Within PBEsol, the band of the symmetric Hf-O stretch of OH bonded to two Hf (mixed with the Hf-O stretch of OH bonded to Hf; one mode per cell) at the reacting site before the step O-H* + MoO2Cl2 → O-MoO2Cl* + HCl on OH-terminated amorphous HfO$_{2}$ (6.7 OH nm⁻²) (slab model with a cell area of 1.2 nm²) (remark: one small patch, and a learned potential made the glass) is found to have a bond length averaged over the stretching bonds of 2.109 Å.
The reaction O-H* + SbI3 → O-SbI2* + HI (first ligand exchange) on α-cristobalite SiO$_{2}$(101) with single silanols (one OH per surface Si) at 4.9 per nm² (1.63 nm² simulation cell) was studied in transition-state theory on rev-vdW-DF2//r2SCAN+rVV10 (remark: r2SCAN+rVV10 missed its lab check on barriers; a higher saddle may lie on the way; the products lie above the transition state), where its log10 of the rate coefficient in s⁻¹ for crossing the barrier out of the adsorbed state at 300 °C equals 5.4 and its log10 of the rate coefficient in s⁻¹ for crossing the barrier out of the adsorbed state at 400 °C equals 6.3.
Within DD-r2SCAN, Si on Al's site next to interstitial H in α-Al2O3 [R-3c] (net spin 1 μB at charge +1 and 0 μB at charge 0, in a metastable form at charge +1) (remark: one charge is never the lowest (negative U)) is found to have a (0/+1) donor level above the valence band of 5.17 eV and a (0/+1) donor level below the conduction band of 4.98 eV.
Within PBEsol on HSE06 geometries, Au on Si's site next to Ga on Si's site in diamond cubic Si [Fd-3m] (charge -1, spin 1/2, about Cs symmetry, nucleus: Au with 3 Si at 2.36 to 2.39 Å and 1 Ga at 2.65 Å, part of the defect, 2.39 Å from the atom with the most spin) (remark: transition-metal guests' couplings missed their lab check; the orbital term is left out, and may be large) is found to have a ¹⁹⁷Au isotropic hyperfine coupling constant of -14.4 MHz and an axial hyperfine constant b of the ¹⁹⁷Au nucleus (where A∥ = a + 2b) of 15.5 MHz.